When a Co interstitial defect in Hf4N5 [I4/m] is calculated with DFT-r2SCAN, the binding energy of one added Co atom is -0.45 eV, the volume that one added Co atom takes up is -1.0 Å³ and the change of the cell's net moment with one Co atom added is 2.29 μB.
When a Nb2S3(10-1) slab [P2_1/m] is calculated with DFT-r2SCAN, the work function is 4.84 eV.
When C6CoF26IrO6Sb4 [P1] is calculated with r2SCAN+rVV10, the bulk modulus is 13 GPa.
When a C15b Cu4MgSn(311) slab is calculated with DFT-r2SCAN, the surface energy is 1.39 J/m2.
We ran DFT-r2SCAN on a FeTi(111) slab [Pm-3m] (spin polarisation off) and found that its work function is 3.71 eV.
When AgInS4Zn2 [I-42m] is calculated with DFT (LDA), the formation energy is -0.63 eV/atom.
We ran DFT-r2SCAN on a Ga2Ge3Mg3(111) slab [Pnma] and found that its work function is 3.73 eV.
We ran DFT-HSE06 on O20Sn7Ti3 [Cmmm] and found that its theoretical least direct gap is 3.75 eV, its density is 6.23 g/cm³ and its energy above competing phases is 35 meV/atom.
When L12 PbPt3 is calculated with r2SCAN with the RPA's correction, the mean energy of a set of vacancies with the RPA's correction is 0.74 eV.
We ran DFT-r2SCAN on CdCuIn [Fmmm] and found that its density is 8.55 g/cm³, its energy above competing phases is 47 meV/atom, its cohesive energy is 2.45 eV/atom and its states at Fermi level is 0.28 per eV per atom.
When MnO7P2 [P6_3/m] is calculated with r2SCAN+U, the theoretical least direct gap is 2.51 eV.
We ran DFT-r2SCAN on FeHf [Pm-3m] and found that its shear modulus is 85 GPa and its Young's modulus is 216 GPa.
We ran optB86b-vdW on NbS4Ti [C2/m] and found that its volume is 18.9 Å³/atom.
When Cu3O19Ta7 [P6_3/m] is calculated with DFT-r2SCAN, the depth of the self-trapped hole's level is 0.74 eV and the hole self-trapping energy is 0.26 eV.
When Al5La2Zn12 [R-3m] is calculated with DFT-r2SCAN, the theoretical band gap is 0.00 eV.
We ran DFT-r2SCAN on BiO5PbV [C2/m] and found that its volume is 15.2 Å³/atom.
When BiBrCdSe2 [Pnma] is calculated with r2SCAN+rVV10, the shear modulus is 17 GPa and the Young's modulus is 46 GPa.
We ran DFT-r2SCAN on AgGaS3Zn [C222_1] (elements: metals) and found that its energy of the cheapest swap of two unlike atoms is 0.27 eV.
In the lab, CrGeLiO4 (spinel, Fd-3m) shows a density of 4.72 g/cm³ (X-ray density). We ran r2SCAN+U+rVV10 on CrGeLiO4 [Imma] and found that its density is 4.72 g/cm³ and its energy above competing phases is -24 meV/atom.
When CoFeSn4 [I422] is calculated with DFT-r2SCAN, the net magnetic moment is 0.00 μB/atom.
When a rocksalt chromium mononitride(100) slab is calculated with DFT-r2SCAN, the work function is 3.57 eV.
We ran DFT-r2SCAN on AuHf16N16Sc7 [Fmmm] and found that its formation energy is -1.48 eV/atom.
We ran DFT-r2SCAN on LuPt [Pnma] and found that its density is 14.85 g/cm³, its energy above competing phases is -84 meV/atom, its cohesive energy is 6.39 eV/atom and its states at Fermi level is 0.52 per eV per atom.
When FeGeTa4 [P4/mcc] is calculated with DFT-r2SCAN, the density is 14.45 g/cm³, the energy above competing phases is 44 meV/atom, the cohesive energy is 6.93 eV/atom and the states at Fermi level is 0.57 per eV per atom.